{"formula": "a-GaZnO (Ga:Zn = 1:2)", "case": "O atom (bonded to 1 Ga and 3 Zn at 1.93 to 2.15 Å), defect-free, quenched sample 2", "xc": "HSE06 on r2SCAN geometries", "remark": "such values missed their lab check; a learned potential made the glass", "quadrupole coupling C_Q of ¹⁷O [MHz]": 1.58}
{"formula": "Ti2GaN", "sg": "P63/mmc", "case": "r2SCAN structure", "xc": "HSE06 + Boltzmann transport with a constant mean free path", "remark": "the same calculation in r2SCAN missed its lab check", "ordinary weak-field Hall coefficient at 295 K (negative if electron-like) (field along a) [×10⁻¹⁰ m³/C]": -2.77, "ordinary weak-field Hall coefficient at 295 K (negative if electron-like) (field along c) [×10⁻¹⁰ m³/C]": -4.24, "ordinary weak-field Hall coefficient at 295 K (negative if electron-like) (averaged over directions) [×10⁻¹⁰ m³/C]": -3.26}
{"formula": "low-density non-crystalline InGaZnO₄ (mass density 5.24 g/cm³)", "case": "96 O atoms, defect-free, quenched sample 1", "xc": "r2SCAN with semicore states", "remark": "such values missed their lab check; a learned potential made the glass", "mean size of the quadrupole coupling C_Q of ¹⁷O (over all) [MHz]": 4.16, "mean size of the quadrupole coupling C_Q of ¹⁷O (over the 67 bonded to 3 metals) [MHz]": 4.80, "mean size of the quadrupole coupling C_Q of ¹⁷O (over the 29 bonded to 4 metals) [MHz]": 2.66}
{"formula": "P21/c Hf₀.₅Zr₀.₅O₂ with 6.25% of the cations replaced by Gd and 6.25% by Ta", "case": "stress-free, one quasi-random Hf14Zr14Gd2Ta2O64 cell", "xc": "r2SCAN+rVV10", "remark": "not checked against measurements", "mean optical permittivity": 4.77}